{"formula": "rhombohedral K₆Be₄O₁₉C₆", "sg": "R3̄", "xc": "r2SCAN meta-GGA", "ΔHf [eV/atom]": -2.08}
{"formula": "tetragonal Ga₃V₄Nb", "sg": "P4/mmm", "xc": "r2SCAN meta-GGA", "ΔHf [eV/atom]": -0.27}
{"formula": "hexagonal Bi₂MnHf₆", "sg": "P6̄2m", "xc": "r2SCAN meta-GGA", "ΔHf [eV/atom]": -0.20}
{"formula": "Ti2TaMn3Ge3", "sg": "Amm2", "xc": "r2SCAN meta-GGA", "ΔHf [eV/atom]": -0.51}
{"formula": "Ag3PdGaO4", "sg": "P31m", "xc": "r2SCAN meta-GGA", "ΔHf [eV/atom]": -0.73}
{"formula": "SrNb", "sg": "Cmcm", "xc": "r2SCAN meta-GGA", "ΔHf [eV/atom]": 0.83}
{"formula": "In4AlP5", "sg": "I-4", "xc": "r2SCAN meta-GGA", "ΔHf [eV/atom]": -0.45}
{"formula": "trigonal PdTe₄", "sg": "P3̄m1", "xc": "r²SCAN+rVV10", "ΔHf [eV/atom]": -0.17}
{"formula": "hexagonal Sr₆Ge", "sg": "P6̄2m", "xc": "r2SCAN meta-GGA", "ΔHf [eV/atom]": -0.11}
{"formula": "orthorhombic InCuBi₂O₆", "sg": "Pbca", "xc": "HSE06+D3", "ΔHf [eV/atom]": -1.08}
{"formula": "hexagonal Mn₁₂Nb₂Ti₃Zr", "sg": "P6̄2m", "xc": "r2SCAN meta-GGA", "ΔHf [eV/atom]": -0.11}
{"formula": "tetragonal NiTi₅Sb₂", "sg": "I4/mcm", "xc": "DFT (PBEsol)", "ΔHf [eV/atom]": -0.51}
{"formula": "monoclinic Ac₅Ge₈", "sg": "C2/c", "xc": "HSE06 hybrid DFT", "ΔHf [eV/atom]": -0.78}
{"formula": "Li5AsO", "sg": "C2/m", "xc": "r²SCAN+rVV10", "ΔHf [eV/atom]": -1.30}
{"formula": "trigonal Cu₃Mo", "sg": "P3", "xc": "r2SCAN meta-GGA", "ΔHf [eV/atom]": 0.04}
{"formula": "La3Rh2Pt", "sg": "C2/c", "xc": "r2SCAN meta-GGA", "ΔHf [eV/atom]": -0.95}
{"formula": "Bi3GaSe6", "sg": "P21/m", "xc": "r2SCAN meta-GGA", "ΔHf [eV/atom]": -0.48}
{"formula": "trigonal SnPt₃Se₆", "sg": "P3m1", "case": "non-spin-polarized", "xc": "r²SCAN+rVV10", "ΔHf [eV/atom]": -0.41}
{"formula": "Mn3Zn2Ge5", "sg": "Amm2", "xc": "r2SCAN meta-GGA", "ΔHf [eV/atom]": -0.04}
{"formula": "IrZn4C3", "sg": "P-1", "xc": "r2SCAN meta-GGA", "ΔHf [eV/atom]": -0.10}
{"formula": "SrMo6Se6", "sg": "P-1", "xc": "r²SCAN+rVV10", "ΔHf [eV/atom]": -0.81}
{"formula": "Zr3O", "sg": "Cmmm", "xc": "r2SCAN meta-GGA", "ΔHf [eV/atom]": -1.52}
{"formula": "monoclinic Ta₂Sc₂N", "sg": "C2/m", "xc": "r2SCAN meta-GGA", "ΔHf [eV/atom]": -0.85}
{"formula": "orthorhombic Nb₂AsP", "sg": "Pmn2₁", "xc": "DFT (PBEsol)", "ΔHf [eV/atom]": -0.81}